Compound & Space group & Case & Theory & Result & measured \\
\hline
AgAu$_2$Sn$_4$ & R$\bar{3}$m & - & DFT (r2SCAN) & theoretical density 9.648 g/cm^3; average distance from each atom to its closest neighbor 2.827 angstrom; lattice parameter a 4.545 angstrom; unit cell dimension c 28.18 angstrom; average Ag-site bond length (8 nearest neighbors) 2.913 angstrom & - \\
Li$_2$PbSn & F$\bar{4}$3m & - & DFT (PBEsol) & theoretical density 5.987 g/cm^3; average distance from each atom to its closest neighbor 3.128 angstrom; lattice parameter a 7.224 angstrom; average Pb-site bond length (8 nearest neighbors) 3.128 angstrom & - \\
CaCoF5 & Immm & - & DFT (r2SCAN) & theoretical density 3.165 g/cm^3; average distance from each atom to its closest neighbor 1.935 angstrom; lattice parameter a 3.851 angstrom; b lattice parameter 6.508 angstrom; unit cell dimension c 8.124 angstrom; average Co-site bond length (6 nearest neighbors) 1.902 angstrom & - \\
Fe3Al5 & Cmmm & - & DFT (PBEsol) & theoretical density 5.062 g/cm^3; average distance from each atom to its closest neighbor 2.478 angstrom; lattice parameter a 6.679 angstrom; b lattice parameter 7.541 angstrom; unit cell dimension c 3.940 angstrom; average Fe-site bond length (12 nearest neighbors) 2.625 angstrom & - \\
rock-salt InP & Fm-3m & +2.4% uniaxial strain along [110] & DFT (r2SCAN) & theoretical density 5.773 g/cm^3; average distance from each atom to its closest neighbor 2.737 angstrom; shortest center-to-vertex distance in the In coordination polyhedron 2.737 angstrom; d$_{max}$ from In to its first coordination shell 2.768 angstrom; mean lateral strain ε$_{lat}$ -0.630 % & unstrained InP (zincblende, F-43m): density = 4810 kg/m³ (298 K) \\
cubic antiperovskite Sr$_3$SnO & - & -2% biaxial strain in the (001) plane & DFT (r2SCAN) & theoretical density 4.972 g/cm^3; average distance from each atom to its closest neighbor 2.750 angstrom; shortest center-to-vertex distance in the Sn coordination polyhedron 3.571 angstrom; d$_{max}$ from Sn to its first coordination shell 3.627 angstrom; lattice strain perpendicular to the (001) planes 1.042 % & unstrained Sr3SnO (perovskite type, Pm-3m): density = 4.78 g/cm³ \\
ZnY$_2$Pd$_3$ & P4/mmm & - & DFT (r2SCAN) & theoretical density 8.208 g/cm^3 & - \\
Ba$_2$Ni$_3$P$_3$ & Immm & - & DFT (r2SCAN) & theoretical density 5.405 g/cm^3; average distance from each atom to its closest neighbor 2.449 angstrom; lattice parameter a 4.026 angstrom; b lattice parameter 4.039 angstrom; unit cell dimension c 41.09 angstrom; Ni-site bond distance averaged over the first neighbor shell 2.319 angstrom & - \\
Zn2HfZrN4 & P2/m & - & DFT (PBEsol) & theoretical density 8.581 g/cm^3; average distance from each atom to its closest neighbor 2.208 angstrom; lattice parameter a 5.283 angstrom; b lattice parameter 3.211 angstrom; unit cell dimension c 5.561 angstrom; conventional-cell β 110.5 ° & - \\
GeTe2 & P21/c & - & r²SCAN+D3(BJ) & theoretical density 5.448 g/cm^3; average distance from each atom to its closest neighbor 2.600 angstrom; lattice parameter a 7.264 angstrom; b lattice parameter 8.354 angstrom; unit cell dimension c 6.962 angstrom; conventional-cell β 108.9 ° & - \\
La$_2$Li$_3$AlGe$_4$ & P$\bar{4}$m2 & - & DFT (r2SCAN) & theoretical density 5.270 g/cm^3; average distance from each atom to its closest neighbor 2.669 angstrom; lattice parameter a 4.243 angstrom; unit cell dimension c 10.78 angstrom; Ge-site bond distance averaged over the first neighbor shell 2.563 angstrom & - \\
CoRh2Pd2 & I4/mmm & - & DFT (r2SCAN) & theoretical density 11.41 g/cm^3; average distance from each atom to its closest neighbor 2.625 angstrom; lattice parameter a 2.713 angstrom; unit cell dimension c 18.89 angstrom; average Rh-site bond length (12 nearest neighbors) 2.682 angstrom & - \\
ordered LaAl$_{0.75}$In$_{0.25}$O$_3$ & P$\bar{1}$ & - & DFT (r2SCAN) & theoretical density 6.701 g/cm^3; average distance from each atom to its closest neighbor 2.006 angstrom; lattice parameter a 5.459 angstrom; b lattice parameter 5.493 angstrom; unit cell dimension c 7.797 angstrom; average Al-site bond length (6 nearest neighbors) 1.923 angstrom & - \\
PtAu$_4$ & Immm & - & DFT (r2SCAN) & theoretical density 19.17 g/cm^3; average distance from each atom to its closest neighbor 2.849 angstrom; lattice parameter a 2.935 angstrom; b lattice parameter 4.023 angstrom; unit cell dimension c 14.42 angstrom; average Pt-site bond length (12 nearest neighbors) 2.875 angstrom & - \\
B2 TiRu & Pm-3m & - & DFT (r2SCAN) & theoretical density 8.541 g/cm^3; average distance from each atom to its closest neighbor 2.659 angstrom; lattice parameter a 3.071 angstrom; average Ti-site bond length (8 nearest neighbors) 2.659 angstrom & a = 3.067 Å (B2) \\
WPd$_3$ & Pm$\bar{3}$m & - & DFT (PBEsol) & theoretical density 14.24 g/cm^3; average distance from each atom to its closest neighbor 2.747 angstrom; lattice parameter a 3.886 angstrom; average W-site bond length (12 nearest neighbors) 2.747 angstrom & - \\
ordered MgS$_{0.25}$Se$_{0.75}$ & Amm2 & - & DFT (r2SCAN) & theoretical density 3.011 g/cm^3; average distance from each atom to its closest neighbor 2.512 angstrom; lattice parameter a 4.148 angstrom; b lattice parameter 8.300 angstrom; unit cell dimension c 11.73 angstrom; average Mg-site bond length (4 nearest neighbors) 2.541 angstrom & - \\
Co4NiPd3 & R-3m & - & DFT (r2SCAN) & theoretical density 10.16 g/cm^3; average distance from each atom to its closest neighbor 2.598 angstrom; lattice parameter a 5.234 angstrom; unit cell dimension c 12.68 angstrom; average Pd-site bond length (12 nearest neighbors) 2.607 angstrom & - \\
MnAl & Pm$\bar{3}$m & spins up-up-down-down & DFT (PBEsol) & theoretical density 5.470 g/cm^3; average distance from each atom to its closest neighbor 2.530 angstrom & MnAl (τ (L1_0), P4/mmm): density = 5.2 g/cm³ \\
ordered HgS$_{0.25}$Te$_{0.75}$ & P$\bar{4}$3m & +0.75% biaxial strain in the (001) plane & DFT (r2SCAN) & theoretical density 7.607 g/cm^3; average distance from each atom to its closest neighbor 2.709 angstrom; shortest center-to-vertex distance in the S coordination polyhedron 2.632 angstrom; d$_{max}$ from S to its first coordination shell 2.632 angstrom; lattice strain perpendicular to the (001) planes -1.129 % & - \\
La$_3$Y$_2$GaO$_9$ & P3m1 & - & hybrid DFT (HSE06) & theoretical density 6.259 g/cm^3; average distance from each atom to its closest neighbor 2.267 angstrom; lattice parameter a 3.750 angstrom; unit cell dimension c 17.60 angstrom; average Ga-site bond length (4 nearest neighbors) 2.114 angstrom & - \\
Ir$_7$NiGe$_4$ & C2/m & - & DFT (PBEsol) & theoretical density 16.82 g/cm^3; average distance from each atom to its closest neighbor 2.518 angstrom; lattice parameter a 12.01 angstrom; b lattice parameter 3.870 angstrom; unit cell dimension c 8.323 angstrom; conventional-cell β 120.1 ° & - \\
KNaBeGeF$_6$ & R3 & - & DFT (r2SCAN) & theoretical density 2.690 g/cm^3; average distance from each atom to its closest neighbor 1.818 angstrom; lattice parameter a 5.543 angstrom; unit cell dimension c 17.93 angstrom; F-site bond distance averaged over the first neighbor shell 1.662 angstrom & - \\
ZrMoW & Imma & - & DFT (r2SCAN) & theoretical density 11.14 g/cm^3; average distance from each atom to its closest neighbor 2.843 angstrom; lattice parameter a 5.367 angstrom; b lattice parameter 5.407 angstrom; unit cell dimension c 7.620 angstrom; average Mo-site bond length (6 nearest neighbors) 2.690 angstrom & - \\